DFT results

Q: What does PET-OMAD-S (machine-learned potential) give for tetragonal In₃Ga₂Al₂Sb₇ (space group I4̄m2)?
A: The elastic stiffness constant C44 is 30.18 GPa, the ν (Hill average) is 0.283, the Vickers hardness H_V from an empirical formula is 3.444 GPa, the aggregate compressional wave velocity V_P is 3.778 km/s, the polycrystalline shear wave velocity is 2.078 km/s and the Debye temperature (elastic) is 219.0 K.

Task: estimate the Stillinger-Weber (force field) result for trigonal Cd₃SSeTe (space group P3m1).
Answer: elastic stiffness constant C44 26.49 GPa, ν (Hill average) 0.268, aggregate compressional wave velocity V_P 3.948 km/s, polycrystalline shear wave velocity 2.223 km/s and Debye temperature (elastic) 240.7 K

Task: estimate the PET-OMat-S (machine-learned potential) result for tetragonal In₄Ga₃AlAs₈ (space group P4̄m2).
Answer: elastic stiffness constant C44 38.22 GPa, ν (Hill average) 0.265, Vickers hardness H_V from an empirical formula 4.449 GPa, aggregate compressional wave velocity V_P 4.271 km/s, polycrystalline shear wave velocity 2.415 km/s and Debye temperature (elastic) 267.9 K

Task: estimate the PET-OMat-S (machine-learned potential) result for tetragonal Al₂NP (space group P4̄m2).
Answer: elastic stiffness constant C44 74.60 GPa, ν (Hill average) 0.281, Vickers hardness H_V from an empirical formula 9.300 GPa, aggregate compressional wave velocity V_P 8.573 km/s, polycrystalline shear wave velocity 4.735 km/s and Debye temperature (elastic) 637.6 K

Task: estimate the PET-OMAD-S (machine-learned potential) result for trigonal Ta₃NbTi₂C₆ (space group P3m1).
Answer: elastic stiffness constant C44 193.3 GPa, ν (Hill average) 0.255, aggregate compressional wave velocity V_P 6.796 km/s, polycrystalline shear wave velocity 3.896 km/s and Debye temperature (elastic) 586.2 K

Task: estimate the PET-OMat-S (machine-learned potential) result for rhombohedral ScLiSTe (space group R3̄m).
Answer: elastic stiffness constant C44 24.31 GPa, ν (Hill average) 0.357, aggregate compressional wave velocity V_P 4.145 km/s, polycrystalline shear wave velocity 1.956 km/s and Debye temperature (elastic) 231.6 K

Q: What does PET-OMAD-S (machine-learned potential) give for trigonal B₃P₂Sb (space group P3m1)?
A: The elastic stiffness constant C44 is 89.32 GPa, the ν (Hill average) is 0.200, the Vickers hardness H_V from an empirical formula is 15.54 GPa, the aggregate compressional wave velocity V_P is 7.883 km/s, the polycrystalline shear wave velocity is 4.826 km/s and the Debye temperature (elastic) is 665.6 K.

Q: What does MACE-MPA-0 (machine-learned potential) give for hexagonal AgCu₂ (space group P6₃/mmc)?
A: The elastic stiffness constant C44 is 32.32 GPa, the ν (Hill average) is 0.348, the aggregate compressional wave velocity V_P is 4.186 km/s, the polycrystalline shear wave velocity is 2.021 km/s and the Debye temperature (elastic) is 278.9 K.

Task: estimate the HSE06 result for cubic MgAuIn (space group F4̄3m).
Answer: elastic stiffness constant C44 21.49 GPa, ν (Hill average) 0.363, aggregate compressional wave velocity V_P 3.431 km/s, polycrystalline shear wave velocity 1.591 km/s and Debye temperature (elastic) 188.7 K

Task: estimate the HSE06 result for NbCoIrSi2 (space group I-4m2).
Answer: elastic stiffness constant C44 80.92 GPa, ν (Hill average) 0.301, aggregate compressional wave velocity V_P 6.273 km/s, polycrystalline shear wave velocity 3.346 km/s and Debye temperature (elastic) 465.2 K

Q: What does PET-OMat-S (machine-learned potential) give for tetragonal ScAgSe₂ (space group P4̄2₁m)?
A: The elastic stiffness constant C44 is 32.97 GPa, the ν (Hill average) is 0.291, the aggregate compressional wave velocity V_P is 4.005 km/s, the polycrystalline shear wave velocity is 2.175 km/s and the Debye temperature (elastic) is 257.5 K.

Task: estimate the PBEsol result for Sr6SiO8 (space group Fm-3m).
Answer: elastic stiffness constant C44 57.16 GPa, ν (Hill average) 0.246, aggregate compressional wave velocity V_P 6.223 km/s, polycrystalline shear wave velocity 3.610 km/s and Debye temperature (elastic) 472.4 K

Q: What does PET-MAD-S 1.6 (machine-learned potential) give for hexagonal NbPtZn (space group P6̄m2)?
A: The elastic stiffness constant C44 is 55.33 GPa, the ν (Hill average) is 0.301, the aggregate compressional wave velocity V_P is 4.882 km/s, the polycrystalline shear wave velocity is 2.605 km/s and the Debye temperature (elastic) is 347.7 K.

Q: What does SevenNet-l3i5 (machine-learned potential) give for tetragonal In₂Ga₃Sb₅ (space group I4̄m2)?
A: The elastic stiffness constant C44 is 17.72 GPa, the ν (Hill average) is 0.274, the Vickers hardness H_V from an empirical formula is 2.272 GPa, the aggregate compressional wave velocity V_P is 3.005 km/s, the polycrystalline shear wave velocity is 1.676 km/s and the Debye temperature (elastic) is 174.1 K.

Q: What does PET-MAD-S 1.6 (machine-learned potential) give for rhombohedral Hg₃Zn₂S₅ (space group R3m)?
A: The elastic stiffness constant C44 is 16.97 GPa, the ν (Hill average) is 0.360, the aggregate compressional wave velocity V_P is 3.691 km/s, the polycrystalline shear wave velocity is 1.728 km/s and the Debye temperature (elastic) is 202.7 K.

Q: What does SevenNet-0 (machine-learned potential) give for hexagonal Zr₄CdSiC₂ (space group P6̄m2)?
A: The elastic stiffness constant C44 is 48.33 GPa, the ν (Hill average) is 0.342, the aggregate compressional wave velocity V_P is 5.513 km/s, the polycrystalline shear wave velocity is 2.700 km/s and the Debye temperature (elastic) is 348.2 K.

Task: estimate the PET-OMAD-S (machine-learned potential) result for Ba2CuZnGa2 (space group P-6m2).
Answer: elastic stiffness constant C44 12.74 GPa, ν (Hill average) 0.348, aggregate compressional wave velocity V_P 3.166 km/s, polycrystalline shear wave velocity 1.528 km/s and Debye temperature (elastic) 170.8 K

Task: estimate the PBEsol result for cubic Hf₃TiRh₄Sb₄ (space group P4̄3m).
Answer: elastic stiffness constant C44 70.98 GPa, ν (Hill average) 0.312, aggregate compressional wave velocity V_P 4.867 km/s, polycrystalline shear wave velocity 2.545 km/s and Debye temperature (elastic) 313.4 K

Q: What does MACE-MPA-0 (machine-learned potential) give for hexagonal Ti₂CP (space group P6₃/mmc)?
A: The elastic stiffness constant C44 is 161.6 GPa, the ν (Hill average) is 0.243, the aggregate compressional wave velocity V_P is 8.802 km/s, the polycrystalline shear wave velocity is 5.129 km/s and the Debye temperature (elastic) is 729.8 K.

Task: estimate the PET-OMat-S+D3(BJ) (machine-learned potential) result for GaSbSe4 (space group P-42c).
Answer: elastic stiffness constant C44 6.39 GPa and ν (Hill average) 0.342

Task: estimate the SevenNet-l3i5 (machine-learned potential) result for tetragonal NbNi₂Si₃ (space group P4̄m2).
Answer: elastic stiffness constant C44 30.50 GPa, ν (Hill average) 0.396, aggregate compressional wave velocity V_P 6.066 km/s, polycrystalline shear wave velocity 2.521 km/s and Debye temperature (elastic) 350.7 K

Q: What does Stillinger-Weber (force field) give for rhombohedral CdHg₃ZnSe₅ (space group R3m)?
A: The elastic stiffness constant C44 is 18.20 GPa, the ν (Hill average) is 0.322, the aggregate compressional wave velocity V_P is 3.408 km/s, the polycrystalline shear wave velocity is 1.745 km/s and the Debye temperature (elastic) is 194.3 K.

Q: What does MACE-MPA-0 (machine-learned potential) give for trigonal Au₂In₃ (space group P3̄m1)?
A: The elastic stiffness constant C44 is 6.73 GPa, the ν (Hill average) is 0.427, the aggregate compressional wave velocity V_P is 2.311 km/s, the polycrystalline shear wave velocity is 0.825 km/s and the Debye temperature (elastic) is 96.74 K.

Task: estimate the SevenNet-l3i5 (machine-learned potential) result for hexagonal YAuSi (space group P6̄m2).
Answer: elastic stiffness constant C44 37.95 GPa, ν (Hill average) 0.331, aggregate compressional wave velocity V_P 3.963 km/s, polycrystalline shear wave velocity 1.993 km/s and Debye temperature (elastic) 242.5 K